First-principles data

crystal, symmetry, case, method, remark, average electron effective mass [m_0]
GaS, R-3m, -, r²SCAN+D3(BJ), -, 0.51
Cs2PbHgCl6, Fm-3m, -1.2% uniaxial strain along [111], DFT (r2SCAN), doubtful, 0.29
C14N2H6TeSe, P1, -, r²SCAN+D4, doubtful: the result may have an error that comes from the set-up or the analysis, 0.46
ordered AlP0.4As0.6, I-4m2, -, DFT (PBEsol), doubtful, 0.32
ordered Sc0.5Al1.5BN3, P3m1, P = 10 GPa, GLLB-SC, -, 1.25
ordered CaBiO2I0.25Br0.75, Cm, under biaxial strain of -0.5% in the (010) plane, DFT (PBEsol), -, 0.63
Bi2WO6, Aea2, -1% biaxial strain in the (100) plane, DFT (PBEsol), doubtful, 1.47
SeS, P1, "+3% biaxial strain in the (001) plane, other dimensions held", DFT (LDA), doubtful, 0.83
ordered Cd0.2Mg0.8Se0.3S0.1Te0.6, Pm, -, DFT (r2SCAN), -, 0.20
BaGa2Se2Te2, Cccm, -, DFT (PBEsol), -, 0.31
CO2, Pbcn, P = 3 GPa, TASK, doubtful, 2.75
C6H6N4O2, P-1, P = 4 GPa, r²SCAN+D3(BJ)-ATM, -, 2.16
Cs2RbLaF6, Fm-3m, -, hybrid DFT (HSE06), -, 0.50
ordered Ba0.5Sr0.5Se0.75Te0.25, Pmmm, under biaxial strain of +1% in the (001) plane, DFT (r2SCAN), doubtful, 0.40
InGa5Te3Se3, Cm, -, vdW-DF-cx, -, 0.26
beta-PbO, Pbcm, -, DFT (LDA), -, 0.33